First-principles data

| formula | case | method | remark | formation energy, charge state +3 [eV] |
|---|---|---|---|---|
| Ga_i near the amorphous SiO2/amorphous InGaZnO4 interface, model 2 | 7.0 Å into the amorphous InGaZnO4 from interface 2, bonded to 4 O at charge +3, Fermi level at the VBM of amorphous InGaZnO4, against α-Ga | HISS | one site in one model; includes a wider rearrangement of the stack; the defect moves or rebonds away from this site; not converged with the cell's size; a hybrid's energy for a metal is a doubtful reference; not checked against measurements | -9.44 |